## Ti (P63/mmc), interstitial C at the I2 stacking fault on (0001)
r²SCAN results
distance between carbon and its closest atom at the energetically most favorable site in the fault: 2.091 Å
C nearest-neighbour distance far from the fault plane: 2.084 Å
V_rel (far from the fault): 7.0 Å³

## the (33-62) twin boundary in WC-type MoP
PBEsol + Landauer transport results
remark: the same calculation in r2SCAN missed its lab check on pure metals' clean boundaries
specific resistance: 3.13 fΩ m²
mean electron reflectivity: 66.8 %
areal Landauer conductance: 0.2134 ×10¹⁵ S/m²